With ωB97M-V//ωB97X-D3(BJ), we obtain for gaseous GeCl2(OH)2 (name: dichlorodihydroxygermane) a ΔE for cation relaxation from the neutral equilibrium structure of -0.77 eV.
With PBEsol, we obtain for the rock-salt polymorph of ZnO (stress-free, space group Fm-3m, pseudocubic axes a ≤ b ≤ c) (remark: the same calculation in PBEsol on the r2SCAN+rVV10 structure missed its lab check; the relaxation didn't fully converge; the gap is narrow, which makes responses unsure) an ion-clamped dielectric constant in the a direction of 5.39, an electronic dielectric constant ε$_{∞}$ along b of 5.39 and an ε$_{∞}$ along c of 5.39.
With HSE06 on r2SCAN+rVV10 geometries, we obtain for a 180° domain wall of (010) orientation in Hf$_{0.75}$Zr$_{0.25}$O$_{2}$ in its polar orthorhombic Pca2_1 structure (with the tetragonal pattern kept and the polar layers shifted by half a cell, cations ordered with one Zr in each 12-atom cell) (remark: not checked against measurements) a theoretical energy gap (of a single domain, on the supercell's k-mesh) of 5.82 eV, a theoretical energy gap (with the walls, on the supercell's k-mesh) of 5.68 eV, a VBM energy measured from the VBM of a single domain of 0.13 eV and a ΔE$_{c}$ relative to a single domain of -0.01 eV.
With r2SCAN on r2SCAN+rVV10 geometries, we obtain for a C atom (in C2H6Al; bonded to 3 H and Al; C-Al 2.02 Å) of the adsorbed product of the step O-SiMe3* + Al2Me6 → O-Al2Me5* + SiMe4 (earlier: SiMe3(NMe2) binds at O-H and loses NMe2 as HNMe2) on hydroxylated α-Al$_{2}$O$_{3}$(0001) slab carrying 15.3 bridging OH groups per square nanometer of surface (θ = 0.73 nm⁻²) (remark: the product may have lower forms) a ground-state partial charge on C from Bader analysis of -0.70 e, a final-state Bader charge of C, including the core-hole charge of -1.40 e and an adsorbate Bader electron gain in the core-hole state (overstates charge transfer) of 0.10.
With r2SCAN+rVV10, we obtain for HfCl4 adsorbed on a full inhibitor layer of methanesulfonic acid (bound by MeSO3H + OH* → CH3SO3* + H2O; 3.4 per nm²) on amorphous SiO$_{2}$ with 4.1×10¹⁴ OH/cm² (1.45 nm² surface unit cell) (remark: not checked against measurements; one patch of a glass that a learned potential made; the slab has a lower form) an E$_{ads}$ of the molecule (negative = bound) of -1.33 eV.
With RPBE, we obtain for S substituting for Al at the coincidence interface of Al3Sc(111) with Ti-terminated TiN(111) (one solute atom per 0.87 nm², matched at 1:4 surface cells, rotated by 0°, TiN strained by -3.4% and -3.4%) (remark: not checked against measurements; an idealized interface, with no sites tried inside the TiN) a min E$_{seg}$ vs. substitutional solute in bulk Al$_{3}$Sc (E$_{seg}$ < 0: segregation favored) of -0.70 eV.
Calculations on the etch step *PtBr + *Br → PtBr2(g) (the Pt is an adatom, and takes Br from the terrace) on (111) surface of platinum carrying 0.9 Br per nm² on the terrace (surface unit cell of 1.07 nm²) with RPBE//r2SCAN+rVV10 (remark: not checked against measurements; a higher saddle may lie on the way; its electronic state is in doubt) yield an E$_{a}$ of 0.12 eV and a reverse activation energy from the adsorbed products of 0.40 eV.
With HSE06 on r2SCAN geometries, we obtain for an O atom (bonded to 3 Ga at 1.90 to 1.97 Å) in a-InGaZnO$_{4}$ (low density, 4.75 g/cc) (no defects, quench #1) (remark: such values missed their lab check; a learned potential made the glass) a ¹⁷O NMR quadrupolar coupling parameter C_Q of 5.24 MHz.